Calculated properties

Compound  Case  Method  Remark  Lowest principal static permittivity  Middle principal static permittivity  Highest principal static permittivity
perovskite BaZrO3 with 1 Mg for Ba in 8 formula units  stress-free, space group Amm2, pseudocubic axes a ≤ b ≤ c, single domain at 0 K and fixed strain  DFT (LDA)  the same calculation in r2SCAN+rVV10 missed its lab check; the cell is polar, so this may be a frozen ferroelectric's response  30.3  34.4  36.2
rutile TiO2 codoped with 2 Mg_Ti and 4 Sb_Ti per 12 f.u.  lowest arrangement found, stress-free, space group Pmmn, the ideal rutile cell's axes a ≤ b, single domain at 0 K and fixed strain  DFT (LDA)  the same calculation in r2SCAN+rVV10 missed its lab check; undoped rutile TiO2 comes out much too soft  21.2  31.9  33.9
rutile TiO2 codoped with 1 La_Ti and 1 Sb_Ti per 16 f.u.  minimum-energy configuration among those tried, relaxed to σ = 0, SG P1, ideal rutile axes a ≤ b, one domain, 0 K, constant strain  DFT-PBEsol  the same calculation in r2SCAN+rVV10 missed its lab check; the rutile cell is partly reconstructed; the rutile cell can't hold a distortion that may lower it; functionals disagree over twofold along one direction; the cell is polar, so this may be a frozen ferroelectric's response; undoped rutile TiO2 comes out much too soft  79.8  114  146
rock-salt MgO with 2 Y for Mg and 1 Mg vacancy in 16 formula units  lowest arrangement found, stress-free, space group C2, pseudocubic axes a ≤ b ≤ c, single domain at 0 K and fixed strain  r²SCAN+rVV10 with PBEsol's Born charges and ε∞  this method missed its lab check; r2SCAN+rVV10 misses the rise in permittivity seen in real (Be,Mg)O films  11.6  13.1  14.7
rutile TiO2 with 1 Er_Ti and 1 H_i per 16-f.u. cell  minimum-energy configuration among those tried, relaxed to σ = 0, SG P1, ideal rutile axes a ≤ b, one domain, 0 K, constant strain  r²SCAN+rVV10 with PBEsol's Born charges and ε∞  this method missed its lab check; the rutile cell can't hold a distortion that may lower it; the cell is polar, so this may be a frozen ferroelectric's response; undoped rutile TiO2 comes out much too soft  166  218  306
perovskite BaTiO3 with 1 Ta for Ti and 1 N for O in 8 formula units  lowest arrangement found, stress-free, space group Cm, pseudocubic axes a ≤ b ≤ c, single domain at 0 K and fixed strain  DFT (LDA)  the same calculation in r2SCAN+rVV10 missed its lab check; the cell is polar, so this may be a frozen ferroelectric's response  54.6  77.5  98.5
rutile TiO2 with 1 Dy_Ti and 1 H_i per 16-f.u. cell  minimum-energy configuration among those tried, relaxed to σ = 0, SG P1, ideal rutile axes a ≤ b, one domain, 0 K, constant strain  DFT-PBEsol  the same calculation in r2SCAN+rVV10 missed its lab check; the rutile cell can't hold a distortion that may lower it; the cell is polar, so this may be a frozen ferroelectric's response; undoped rutile TiO2 comes out much too soft  169  237  298
perovskite SrZrO3 with 1 La for Sr and 1 K for Sr in 8 formula units  lowest arrangement found, stress-free, space group Pm, pseudocubic axes a ≤ b ≤ c, single domain at 0 K and fixed strain  DFT (LDA)  the same calculation in r2SCAN+rVV10 missed its lab check; the cell is polar, so this may be a frozen ferroelectric's response  29.2  33.2  34.5
PbTiO3 crystallized in a perovskite lattice  (111) orientation, film under 0% biaxial strain, in Cm, with pseudocubic a ≤ b ≤ c, single domain, 0 K, constant-strain (clamped)  DFT-PBEsol  the same calculation in r2SCAN+rVV10 missed its lab check; the cell is polar, so this may be a frozen ferroelectric's response  31.3  333  483
perovskite SrTiO3:Ba (4 Ba_Sr per 8 f.u.)  one quasi-random cell, (111) film at -2% biaxial strain, space group Cc, pseudocubic axes a ≤ b ≤ c, single domain at 0 K and fixed strain  DFT-PBEsol  the same calculation in r2SCAN+rVV10 missed its lab check; functionals disagree over twofold along one direction; functionals disagree on whether it's polar; for one orientation of the dopants; the cell is polar, so this may be a frozen ferroelectric's response; omits the quantum motion that keeps real SrTiO3 non-polar  133  149  157
rutile TiO2 codoped with 1 Bi_Ti and 1 Ta_Ti per 16 f.u.  minimum-energy configuration among those tried, relaxed to σ = 0, SG P1, ideal rutile axes a ≤ b, one domain, 0 K, constant strain  DFT-PBEsol  the same calculation in r2SCAN+rVV10 missed its lab check; the rutile cell can't hold a distortion that may lower it; a very soft mode makes the permittivity uncertain along one axis; functionals disagree on how polar it is; the cell is polar, so this may be a frozen ferroelectric's response; undoped rutile TiO2 comes out much too soft  129  202  630
perovskite cell of 8 BaZrO3 units with co-substitution of 1 Ba by La and 1 O by N  lowest-energy configuration found, zero stress, space group P1, pseudocubic axes a ≤ b ≤ c, single-domain response at 0 K and constant strain  DFT-PBEsol  the same calculation in r2SCAN+rVV10 missed its lab check; a very soft mode makes the permittivity uncertain along one axis; functionals disagree on whether it's polar; the cell is polar, so this may be a frozen ferroelectric's response  46.7  49.2  74.3
perovskite BaTiO3 with 2 N substituting for O and 1 O vacancy per 8 formula units  lowest-energy configuration found, zero stress, space group P1, pseudocubic axes a ≤ b ≤ c, single-domain response at 0 K and constant strain  DFT-PBEsol  the same calculation in r2SCAN+rVV10 missed its lab check; functionals disagree over twofold along one direction; the cell is polar, so this may be a frozen ferroelectric's response  32.4  49.5  271
Ruddlesden-Popper Ba4Zr3O10  (001) film at +2% biaxial strain, space group Cmce, the ideal Ruddlesden-Popper cell's axes a ≤ b, single domain at 0 K and fixed strain  r²SCAN+rVV10 with PBEsol's Born charges and ε∞  not checked against measurements  24.2  80.0  92.7
perovskite SrTiO3 with 1 Bi for Sr and 1 Na for Sr in 8 formula units  lowest arrangement found, stress-free, space group P1, pseudocubic axes a ≤ b ≤ c, single domain at 0 K and fixed strain  DFT-PBEsol  the same calculation in r2SCAN+rVV10 missed its lab check; a very soft mode makes the permittivity uncertain along one axis; functionals disagree over twofold along one direction; functionals give different space groups; the cell is polar, so this may be a frozen ferroelectric's response; omits the quantum motion that keeps real SrTiO3 non-polar  51.3  131  166
TiO2 (anatase, 16 f.u.) with Ti partially replaced by 1 Gd and 1 Ta  lowest-energy configuration found, relaxed to zero stress, space group P1, parent anatase axes with a ≤ b, single domain at 0 K and constant strain  DFT-PBEsol  the same calculation in r2SCAN+rVV10 missed its lab check; the cell is polar, so this may be a frozen ferroelectric's response  29.8  55.2  63.6
rock-salt-structured MgO with Mg-site Zn substitution (8 in 16 f.u.)  single stress-free SQS, space group P1, pseudocubic axes a ≤ b ≤ c, single-domain response at 0 K and constant strain  DFT-PBEsol  the same calculation in r2SCAN+rVV10 missed its lab check; r2SCAN+rVV10 misses the rise in permittivity seen in real (Be,Mg)O films  15.8  16.2  16.9
a (111) superlattice of rock-salt MgO and ZnO  3 and 1 cation planes in turn, stress-free, space group R-3m, pseudocubic axes a ≤ b ≤ c, single domain at 0 K and fixed strain  DFT (LDA)  not checked against measurements; r2SCAN+rVV10 misses the rise in permittivity seen in real (Be,Mg)O films  11.2  12.6  12.6
rutile TiO2 codoped with 1 In_Ti and 1 F_O per 16 f.u.  lowest-energy ordering found, stress-free Cm structure, ideal rutile setting with a ≤ b, clamped single-domain response at 0 K  DFT (LDA)  the same calculation in r2SCAN+rVV10 missed its lab check; functionals disagree on how polar it is; the cell is polar, so this may be a frozen ferroelectric's response; undoped rutile TiO2 comes out much too soft  200  389  472
perovskite (CaTiO3)_8 cell with Zn occupying 1 and Nb occupying 2 of the Ti positions  lowest-energy configuration found, zero stress, space group P1, pseudocubic axes a ≤ b ≤ c, single-domain response at 0 K and constant strain  r²SCAN+rVV10 with PBEsol's Born charges and ε∞  this method missed its lab check; the cell is polar, so this may be a frozen ferroelectric's response; r2SCAN+rVV10 overestimates undoped CaTiO3's permittivity  112  162  238